First-principles data

According to HSE06, rhombohedral MgMoN₂ (R3̄m) (on the lattice of MgTiN2) has a density of states N(E) averaged over approximately E_F ± 0.2 eV of 0.238 states/eV per atom and a mean Fermi velocity ⟨v_F⟩ of 4.915 10⁵ m/s. At the PBEsol level, cubic Rh₂AuGe (Fm3̄m) shows a density of states N(E) averaged over approximately E_F ± 0.2 eV of 0.622 states/eV per atom and a mean Fermi velocity ⟨v_F⟩ of 3.721 10⁵ m/s. At the r2SCAN+D4 level, monoclinic C₆FI₂N₃O₆ (C2) (at 2 GPa) shows a volume of 14 Å³/atom. According to rSCAN, Zr6MoWN12 (Cm) (+1.5% uniaxial strain along [010]) has a computed bandgap energy of 1.8 eV. According to r²SCAN, tetragonal Ir₄HgAl₃ (P4/mmm) (on the lattice of Ir4HgGa3) has a computed bandgap energy of 0.0 eV. At the PBEsol level, CsSnI3 (Cmcm) shows a computed lowest direct band-gap energy E_dir of 1.668 eV. At the AM05 level, trigonal Ta₃CrAl₂C₂ (P3m1) shows a density of states N(E) averaged over approximately E_F ± 0.2 eV of 0.406 states/eV per atom. At the vdW-DF3-opt2 level, tetragonal MoPd₄ (I4/m) (+2% biaxial strain in the (001) plane) shows a density of states N(E) averaged over approximately E_F ± 0.2 eV of 0.818 states/eV per atom. At the PBEsol0 level, tetragonal scheelite lutetium niobate (+2.4% biaxial strain in the (001) plane) shows a computed lowest direct band-gap energy E_dir of 6.238 eV. At the BEEF-vdW level, cubic NbRuFeIn (F4̄3m) (+1.5% biaxial strain in the (001) plane) shows a density of states N(E) averaged over approximately E_F ± 0.2 eV of 0.263 states/eV per atom, a mean Fermi velocity ⟨v_F⟩ of 1.789 10⁵ m/s, an energy relative to the unstrained structure of 6.614 meV/atom and an average in-plane stress (tensile positive) of 4.690 GPa. According to mBJ, monoclinic MgCd₂Te₃ (Cc) (+1% uniaxial strain along [010]) has a computed bandgap energy of 2.2 eV. According to HSE06+D3, tetragonal CBrN (P4/nmm) (at 0.5 GPa) has a (V − V_0)/V_0 of -7.696 %. According to PBEsol, monoclinic MnZn₆Ga₆ (C2/m) has a density of states N(E) averaged over approximately E_F ± 0.4 eV of 0.428 states/eV per atom, an electron spin polarization in an energy window around E_F of -24.66 % and a highest spin magnetic moment among all atomic sites of 2.236 Bohr magnetons. According to HSE06, tetragonal LaScOSe₂ (P4/nmm) has a computed lowest direct band-gap energy E_dir of 0.866 eV. According to r²SCAN, W2Se (C2/m) has an a-axis length of 13.15 Å, a lattice parameter b of 3.234 Å, a c-axis length of 10.28 Å, a D_calc of 13.59 g/cc, an average nearest-neighbor distance ⟨d_NN⟩ of 2.626 Å and a lattice angle β of the conventional cell of 91.76 deg. At the HSE12s level, tetragonal AgZn₅ (P4/mmm) (remark: without LO-TO splitting) shows a highest optical phonon frequency at Γ of 165 cm^-1.